Cd4ZnHgS3Te3 [Cm] was studied in HSE06, where its alloy formation enthalpy from the Cm parent compounds Cd4Hg2S3Te3 and Cd4Zn2S3Te3 equals -4.550 meV/atom.